Computed values

formula; space group; system; functional; remark; result
SrGa4O7; P63/m; -; r²SCAN; -; "density 5.34 g/cm³; energy above competing phases 5 meV/atom; cohesive energy 5.05 eV/atom"
Sn2Te5; C2/m; -; r²SCAN+rVV10; -; exfoliation energy 24.3 meV/Å²
Ti2TcAl(001) slab; Cmcm; -; r²SCAN; -; work function 4.57 eV
K2NaSiH3S2; I4cm; -; HSEsol; -; volume 20.0 Å³/atom
Mg6ZnAlSbTe7; Pmn21; -; HSE; or more; hole mass in HSE06, in the heaviest direction 50 mₑ
Rb2Sr2Nb3O10; I4/mmm; -; r²SCAN+rVV10; -; bulk modulus 113 GPa
Al3O4(OH); Cc; (310) face; r²SCAN; -; surface energy 1.66 J/m2
SrLaZnTaO6(100) slab; Pc; -; r²SCAN; -; surface energy 1.25 J/m2
Al6F19; P1; -; an optimally tuned hybrid (PBE-based); -; "tuned share of exact exchange at short range 48.3 %; spread of the Wannier function that it's tuned on 0.52 Å²"
Lu2CuAl; P4/mmm; -; GGA-PBEsol; -; computed band gap 0.00 eV
Sr3GaSb3(100) slab; P21/c; -; the study of adsorption in HSE06 (starting from r²SCAN+rVV10's structures); -; "adsorption energy of O by HSE06 -0.13 eV; adsorption energy of S by HSE06 -1.22 eV; adsorption energy of O less that of S by HSE06 1.09 eV"
YPb2Ge; Cmcm; (061) surface; DFT-LDA; -; surface energy 0.69 J/m2
Hf2Hg2B3; R-3m; -; r²SCAN; -; energy of formation -0.70 eV/atom
barium indate (Ba2In2O5); I4122; (001) face; r²SCAN; -; ionization energy 2.51 eV
K4Ba4Pt15; R3m; -; r²SCAN; -; energy of formation -0.61 eV/atom
pyrite-type CdS2; -; -; r²SCAN; -; volume 21.3 Å³/atom
TiSn4Ge3O12; R-3; -; r²SCAN; -; bulk modulus 35 GPa
W4CoIr3; Pmm2; -; r²SCAN; -; energy of formation -0.16 eV/atom
Ba24MgZr5O36; P-1; -; r²SCAN0; -; volume 18.1 Å³/atom
Li3Y7Ge2S8; P-1; -; the study of doping limits (r²SCAN, against HSE06's band edges); -; n-type doping limit below the conduction-band bottom -0.92 eV
LiMgB15C3N12; R-3; -; r²SCAN; -; energy of formation -1.06 eV/atom
Sr2C2O; Pnma; -; r²SCAN; -; volume 18.2 Å³/atom
Ba2AgSb(111) slab; Fm-3m; -; r²SCAN+rVV10; -; ionization energy 2.81 eV
copper indium telluride (CuInTe2); I-42d; point defect H_i; r²SCAN+rVV10, against HSE06's band edges; -; "defect's donor level, below the conduction-band bottom 0.51 eV; defect's acceptor level, above the valence-band top 0.51 eV; defect's deepest level, from the nearer band edge 0.51 eV; formation energy of interstitial H⁺ at the valence-band top 1.51 eV"